Calculated properties

[B2GP-PLYP-D3(BJ)//ωB97X-D3(BJ)] gas-phase dissociative electron attachment e⁻ + LaMe3 → LaMe2⁻ + CH3 (remark: not checked against measurements): thermochemical threshold Eth(0 K) = 1.83 eV
[PBE0-D3(BJ)//ωB97X-D3(BJ)] gas-phase dissociative electron attachment e⁻ + Zr(NEtMe)4 → Zr(NEtMe)3⁻ + NEtMe (remark: not checked against measurements): thermochemical threshold Eth(0 K) = 3.60 eV
[rev-vdW-DF2] the transition state for diffusion of C into the Ru/Si-terminated CsCl-type RuSi(110) surface, 1.4 C atoms/nm², between its most stable site on the surface and that up to 2.15 Å deep: perpendicular height of carbon measured from the outermost atoms of the clean surface = -0.28 Å, distance between C and the closest Si atom = 1.83 Å, distance between C and the closest Ru atom = 2.00 Å, q_Bader(C) = -1.18 e
[optB88-vdW//r2SCAN+rVV10] amorphous Si3N4 with 4.3 NH2 and 4.3 NH per nm², reaction RuO4 → RuO4* (in which the surface's Si-N bond parts) at a full inhibitor layer of CF3COOH (bound by CF3COOH + NH2* → C2O2F3* + NH3; 3.4 per nm²), 1.16 nm² cell (remark: not checked against measurements; from a constrained structure, not a true saddle; its edge-sharing tetrahedra may be unusually reactive; one patch of a glass that a learned potential made; the slab has a lower form): ETS − E(separated reactants) = 3.02 eV, activation barrier relative to the adsorbed state = 3.65 eV, shift of the transition-state energy by the inhibitor, inhibited less uninhibited surface, each at its best site = 2.83 eV
[r²SCAN] amorphous InGaZnO4 with a low mass density of 4.75 g cm⁻³, O atom (neighbours Ga at 1.79 Å (which has 4 O), Ga at 1.80 Å (3 O); 2.81 Å from the defect) at an O vacancy holding one H (charge -1; as H on metal; the missing O was bonded to 2 In, 1 Ga and 1 Zn; nearest metals Ga at 1.7 Å, Zn at 2.6 Å, In at 2.6 Å, In at 3.0 Å and Zn at 3.4 Å) (remark: not checked against measurements; a learned potential made the glass; it may ionize in a larger cell; metals trap two of the electrons, and in HSE06 such forms are almost never as stable as charge +1; includes a lasting rearrangement of the glass; without the cell's charged background, about 0.2 eV higher per unit of positive charge; with the core hole its sign may differ): initial-state contribution to the O 1s binding energy shift from the average over O atoms in the defect-free film = -0.85 eV, change in the atom's initial-state O 1s binding energy on introducing the defect = -0.97 eV
[r²SCAN] interfacial B in the Ru(0001)/N-TiN(111) coincidence interface (N-terminated TiN), Γ = 1/1.01 atoms/nm², 16:13 interface supercell, twisted by 13.9°, TiN lattice strained 0.3% and 0.3% (remark: not checked against measurements; an idealized interface, with no sites tried inside the TiN): EFS^seg, bulk Ru interstitial site to Ru fracture surface (negative if bound) = -1.16 eV
[transition-state theory on rev-vdW-DF2//r2SCAN+rVV10] clean platinum (111) surface, reaction Hf(NEtMe)4 → Hf(NEtMe)3* + NEtMe* (Hf(NEtMe)4 = tetrakis(ethylmethylamido)hafnium), cell footprint 1.07 nm², gas pressure set to 10 Pa (remark: this method missed its lab check on sticking probabilities; crowded by its periodic images; its electronic state is in doubt; the saddle may be that of another motion): log10[k(250 °C)/s⁻¹] for the adsorbed precursor state reacting = 8.2
[ωB97X-D3(BJ)] gas-phase protolysis NiCp2 + CH3OH → Ni(CH3O)Cp + CpH: r_Ni–O (new bond in product 1) = 1.74 Å, Mayer bond order of the first product's new nickel–oxygen bond = 0.97, Hirshfeld stockholder charge on the first product's nickel atom = 0.31 e, length of the newly formed H–C bond in the second product = 1.11 Å, Mayer's bond order for the new hydrogen-carbon bond in the second-listed product = 0.92
[ωB97M-V//r2SCAN+rVV10] F-covered monoclinic ZrO2(-111), 18.0 F atoms/nm², ligand transfer F* + AlCl(CH3)2 → Cl* + AlF(CH3)2, which hands Cl to a top Zr atom (originally bonded to 5 F and 3 O), cell area 1.33 nm² (remark: not checked against measurements; other bonds change too; the product has a lower form; the starting site has a lower form; the surface is metastable, as it has a lower form): energy of the separated products relative to the separated reactants = 0.96 eV, product desorption energy = 2.42 eV
[r2SCAN molecular dynamics] alumina, O primary knock-on atom (PKA), corundum structure, PKA coordinated by 4 Al, 190-atom supercell at 0 K, recoil direction [1 -0.64 -0.36 -0.5], 54° from the direction to a bonded neighbor, impact parameter 0.7 Å with the O atom 2.6 Å ahead, single trajectory, PKA energy 32.6 eV: residual Al vacancy count = 0.00, residual O vacancy count = 1, residual misplaced atom count (interstitial, shifted or anti-site) = 2, number of atoms relocated to another lattice site of their own species = 1, final PKA distance d_final from its starting site = 2.6 Å
[HSE] Σ53 (6-41)[11-2] symmetric tilt grain boundary in diamond-cubic Si (remark: not checked against measurements; may depend on the cell's size): work of separation (W_sep) = 2.90 J m-2
[HSE06 on r2SCAN geometries] amorphous phase of In-Ga-Zn-O with 2:3:1 cation stoichiometry, O atom (neighbours Ga at 1.92 Å (which has 5 O), In at 2.10 Å (3 O), In at 2.25 Å (5 O); 2.56 Å from the defect) at an O vacancy (charge +1; the missing O was bonded to 3 In; nearest metals In at 1.7 Å, In at 2.2 Å, In at 2.3 Å, Ga at 3.1 Å and Zn at 3.4 Å) (remark: a learned potential made the glass; this form is never the stable one in HSE06): s contribution to the local spin moment in the PAW sphere = 0.009 electrons, p-orbital spin population in the atom's PAW sphere = 0.096 electrons
[ωB97X-D3(BJ)] gaseous SiMe2(nPr)⁺, singlet, cation of: dimethyl(propyl)silicon: minimum Si–C distance between central atom and ligand = 1.828 Å, longest centre–ligand distance r_max(Si–C) = 1.840 Å, smallest carbon–silicon–carbon angle = 119 deg, widest C–Si–C angle = 122 deg
[scalar-relativistic LDA] H + F system (two neutral atoms in free space), energies in the center-of-mass system, classical scattering by the repulsive branch of the lowest state identified (remark: not checked against measurements): MTCS at 100 eV = 0.361 Å², MTCS at 300 eV = 0.155 Å², MTCS at 1000 eV = 0.0422 Å²
[PW6B95-D3(BJ)//ωB97X-D3(BJ)] the gas-phase oxidative addition Ir(MeCp) + NH3 → IrH(MeCp)(NH2) (remark: the same calculation in ωB97M-V missed its lab check on activation energies; strong spin-orbit coupling is left out): enthalpy barrier at 298 K with respect to the free reactants on the singlet potential energy surface = -76.1 kJ mol⁻¹
[GGA-PBEsol] Ruddlesden-Popper phase Ba2HfO4, (001)-oriented film under +2% biaxial strain, space group P42/ncm, axes of the ideal Ruddlesden-Popper cell with a ≤ b, single domain, 0 K, constant strain (remark: not checked against measurements; functionals give different space groups): average static dielectric constant = 44.1, out-of-plane static κ = 17.9, static dielectric constant along a = 57.2, b-axis static k value = 57.2, static dielectric tensor component εcc = 17.9
[RPBE on r2SCAN geometries] Mo2N in I41/amd, Mo migration by the vacancy mechanism, self-diffusion (remark: not checked against measurements; the host's order may not be its lowest; the perfect host can distort, which makes this less sure; the ideal crystal is unstable in this method; a lower path may be missing; activation energies built on it missed their lab check): migration energy along [100] = 2.32 eV, upper bound on the barrier to 3D long-range migration, Em = 2.33 eV
[PBEsol + Boltzmann transport] Al-terminated L12 Al3Sc(100) roughened by 0.5 monolayer of its own atoms on random lattice sites, mean of 2 samples, 134 Å² surface cell (remark: the same calculation in r2SCAN missed its lab check on pure metals): surface diffuseness 1 − p (0 = fully specular) = 0.756, thickness-normalized surface resistivity contribution, Δρ·t per surface, thick film = 20.12 μΩ cm nm
[ωB97X-D3(BJ)] transition state of the gas-phase silylation Ir(acac)(CO)2 + SiHCl3 → Ir(SiCl3)(CO)2 + Hacac, singlet path, step 1 of 2; Hacac: acetylacetone (enol), acac: acetylacetonate: imaginary frequency magnitude = 131 1/cm, r(Ir–H) for the extra bond linking the two reactants = 1.91 Å, Ir-H Mayer bond order (extra bond between the reactants) = 0.21, Hirshfeld charge of the first reactant fragment = 0.15 e
[r2SCAN+rVV10//rev-vdW-DF2] reaction Mo(PhEt)* → Mo(cyclo[C(CHCH3)CHCHCHCHCH])* + H* on Mo(321), PhEt: ethylbenzene (remark: this method puts whole depositions too far uphill): reaction energy E_rxn, non-interacting separate adsorbates = -0.63 eV
[optB88-vdW//rev-vdW-DF2] reaction TiCl4(g) + 7/2 [AlH(CH3)2]2(g) → TiAl2(s) + 4 Al(CH3)2Cl(g) + AlH2(CH3)(g) + 5 CH4(g) (remark: this method missed its lab check, putting depositions too far uphill): ΔE_elec of reaction = -0.92 eV, reaction free energy ΔG(T = 200 °C, pi = 1 bar for each gas) = -4.26 eV, reaction free energy ΔG(T = 300 °C, pi = 1 bar for each gas) = -4.98 eV, reaction free energy ΔG(T = 400 °C, pi = 1 bar for each gas) = -5.67 eV
[ωB97M-V//r2SCAN+rVV10] fluorinated monoclinic HfO2(-111), with 18.3 F per nm², reaction Hf* + F* + HI(g) → HfI* + HF(g) at a top Hf atom (originally bonded to already come out onto the surface, 6.3 Å from its site, and has 6 F), in a rebuilt form of the surface, 1.31 nm² cell (remark: not checked against measurements; the surface has many rebuilt forms, and lower ones may exist; the surface is metastable, as it has a lower form): reaction energy of the ligand's uptake = 0.36 eV
[ωB97M(2)//PBE0-D3(BJ)] gas-phase reaction CF2Cl2 → CF2Cl + Cl: bond dissociation enthalpy at 298 K = 339.8 kJ mol⁻¹
[PBE0-D3(BJ)//ωB97X-D3(BJ)] gas-phase ligand exchange via proton transfer WF6 + (CH3)2NNH2 → W(CH3N(CH3)NH)F5 + HF (remark: the same calculation in ωB97M-V missed its lab check on transition metals' reaction enthalpies): 298 K reaction enthalpy = -11.5 kJ mol⁻¹
[CCSD(T)//PBE0-D3(BJ)] gas-phase reaction Ta(NtBu)H(NEtMe)2 → Ta(NtBu)(NEtMe) + HNEtMe (remark: not checked against measurements): ΔH_298K for the reaction = 321.8 kJ mol⁻¹
[B2GP-PLYP-D3(BJ)//ωB97X-D3(BJ)] process CHF2CF2(g) + e⁻ → CHF2CF(g) + F⁺(g) + 2e⁻, parent molecule: 1,1,2,2-tetrafluoroethyl radical (remark: not checked against measurements): thermochemical threshold Eth(0 K) = 22.19 eV
[ωB97M-V//ωB97X-D3(BJ)] gaseous FeBr2(CO)2⁻, anion of: dibromodicarbonyliron: lowest-energy spin multiplicity = 4
[r²SCAN] 4H-silicon carbide, gadolinium-on-carbon substitution (GdC), 2a site, CN = 4 (Si), d_avg = 1.89 Å: minimum Gd–Si interatomic distance in charge state +2 = 2.38 Å, Gd displacement from the ideal lattice site, charge state +2 = 0.98 Å, minimum Gd–Si interatomic distance in charge state +1 = 2.37 Å, Gd displacement from the ideal lattice site, charge state +1 = 0.95 Å, minimum Gd–C interatomic distance in charge state 0 = 2.44 Å, Gd displacement from the ideal lattice site, charge state 0 = 0.94 Å
[rev-vdW-DF2//r2SCAN+rVV10] Si0.5Ge0.5(100)-(2×1), with one F on each dimer atom, etch step (*Ge)(*Si)SiF2 + F(g) → (*Ge)SiF3 + *Si• (F• breaking the Si-Si back bond; once the site has reacted with 1 F2), initial coordination shell of one Si at the site: 2 F at 1.59 and 1.59 Å, 1 Si at 2.34 Å, 1 Ge at 2.38 Å, supercell area 1.22 nm² (remark: not checked against measurements; one random arrangement of the alloy; the path was followed in a higher electronic state): ΔE from the separated reactants to the product = -4.09 eV
[r2SCAN ΔSCF on r2SCAN+rVV10 geometries] Ru(0001) with a quarter monolayer of atomic oxygen adsorbed at hcp hollows in a (2×2) arrangement, Cl atom (bonded to B, and to Ru of the surface) of intact adsorbed BCl3, adsorbed at a surface density of 0.99 × 10¹⁴ per cm² (remark: its lab check passed, but had no case like this; at best metastable, as a reacted form is lower): Cl 2p3/2 BE (vs. EF, one-point calibration to experiment) = 198.95 eV
[PBEsol ΔSCF on r2SCAN+rVV10 geometries] clean RuAl(110), surface Ru atom (bonded to 6 Al and 4 Ru, and to C of the adsorbate; 0.1 Å above the adsorbate-free surface's top heavy atom; one of 2 alike) beside intact adsorbed thiophene, adsorbed at a surface density of 1.00 × 10¹⁴ per cm² (remark: its lab check passed, but had no case like this; at best metastable, as a reacted form is lower): XPS chemical shift of Ru 3d5/2 from the substrate component = 0.14 eV
[RPBE//rev-vdW-DF2] surface reaction NH2* + O* ⟶ NH* + OH* on the Ir(211) slab (remark: not checked against measurements): reaction energy E_rxn, non-interacting separate adsorbates = 0.41 eV